DFT results

Ir2CoNiRh2Al8 in Imm2 by vdW-DF3-opt2 (remark: doubtful: it includes the strain energy of another functional's geometry) => mixing energy relative to IrCoRhAl4 and IrNiRhAl4 in the Amm2 structure 0.834 meV atom⁻¹
NbPd2Al in P4/mmm, Hg_Al defect, substituted fraction x = 1/8 by HSE06 (remark: doubtful: the average over energy may be far from the value at the Fermi level itself, and can even change the other way) => electronic DOS in a window of about ±0.4 eV centered on the Fermi energy 0.487 states/eV per atom
MnRhP in P31m, Cu_Rh defect, substituted fraction x = 1/9 by r²SCAN => substitution energy E_sub 1.4 eV
HfZr5P6 in C2/m, Ti_Zr defect (site 3 of 3), substituted fraction x = 1/15 by PBEsol => electronic DOS in a window of about ±0.4 eV centered on the Fermi energy 0.510 states/eV per atom